Computed values

Ru2SrBa3O9 (space group P-3m1)
functional: r2SCAN
electron effective mass m*: 2.20 m_e

BiK2Rb (space group Fm-3m)
functional: r2SCAN+rVV10
splitting of the top two valence bands: 0.00 eV

Ir3ZrHf2 (space group Cmmm)
functional: r2SCAN
ΔHf: -0.93 eV per atom

RhSi3P2 (space group P1)
functional: r2SCAN shifted to the HSE06 gap
long-wavelength index of refraction: 3.88
optical dielectric constant: 15.1
real refractive index (589 nm): 4.53
zero-frequency electronic birefringence Δn(0): 0.221
589 nm birefringence: 0.606
absorption threshold for vertical transitions at α = 1 μm⁻¹: 1.59 eV

HfSc3Tl3Te8 (space group R-3m)
functional: r2SCAN+rVV10
average volume per atom: 32.5 Å^3/atom

GaNb5Si2 (space group I4/mcm)
functional: r2SCAN
unscreened plasma frequency: 2.62 eV
r.m.s. Fermi speed: 2.57 ×10⁵ m/s
λ × ρ0: 20.1 ×10⁻¹⁶ Ω m²
minimum plasma energy ħω_p: 2.52 eV
highest plasma frequency ωp in any direction: 2.83 eV
ρλ product along the best axis: 18.2 ×10⁻¹⁶ Ω m²

Mg3MnNi8 (space group R3m)
functional: r2SCAN
minimum Ni–Ni interatomic distance: 2.36 Å
distance between the nearest magnesium and nickel atoms: 2.74 Å
distance between the nearest manganese and nickel atoms: 2.75 Å

Sn3Ru2 (space group Pcca)
functional: r2SCAN
lightness in the CIE L*a*b* color space: 75
CIELAB a*: 0.00
b* coordinate in CIELAB colour space: 2
CIELAB chroma: 2

Ga2Pd9Zr (space group P4/mmm)
functional: r2SCAN
reflectance at 450 nm: 64 %
reflectance at 550 nm: 62 %
reflectance at 633 nm: 60 %
reflectance at 650 nm: 59 %

Sr2FeTaO6 (space group P21/c)
functional: r2SCAN+U
asymptotic Curie temperature: -106 K

Al2Pt2PdLa (space group P-3m1)
functional: r2SCAN
average volume per atom: 18.8 Å^3/atom

LaYIr2B2N2 (space group P4mm)
functional: r2SCAN
ε1 at 633 nm: 5.2
imaginary dielectric function ε2(633 nm): 9.8

WScN3 (space group P2_1/m)
functional: r2SCAN
electron density-of-states effective mass: 0.61 m_e
conduction-band effective DOS at 300 K: 1.2e+19 per cm³
energy separation to the next conduction band: 0.57 eV
effective hole mass: 0.77 m_e
density-of-states mass md* for holes: 1.2 m_e
hole effective density of states (Nv) at 300 K: 3.2e+19 per cm³

A15 Nb3Pt (space group Pm-3n)
functional: r2SCAN
interband imaginary permittivity ε″ at 0.5 eV: 111
interband imaginary permittivity ε″ at 0.75 eV: 88
interband imaginary permittivity ε″ at 1 eV: 62
interband imaginary permittivity ε″ at 1.25 eV: 49
interband imaginary permittivity ε″ at 1.5 eV: 49
interband imaginary permittivity ε″ at 2 eV: 35

TiRh3Zn2 (space group Cmmm)
functional: r2SCAN
electronic density of states at the Fermi level N(EF): 0.27 per eV per atom

K2HgPdF6 (space group P21/c)
functional: r2SCAN
calculated band gap: 2.42 eV